Computed values

Formula	Symmetry	Case	Method	Result
ordered Al0.25Ga0.75SnSe	Pm	-	r2SCAN+rVV10+SOC	density of states N(E) averaged over approximately E_F ± 0.4 eV 0.204 states/eV per atom
Nb2VPt	P42/mmc	FM ordering	HSEsol	density of states N(E) averaged over approximately E_F ± 0.4 eV 0.560 states/eV per atom; spin polarisation in the vicinity of the Fermi level 2.40 %; max. atomic spin moment m_s 1.095 μ_B
GeSn3S5Te3	P3m1	on the lattice of ZrSn3S5Te3	r2SCAN+D3(BJ)	density of states N(E) averaged over approximately E_F ± 0.4 eV 0.282 states/eV per atom
Ga4In4As6BiSb	Pm	-	LDA	density of states N(E) averaged over approximately E_F ± 0.4 eV 0.094 states/eV per atom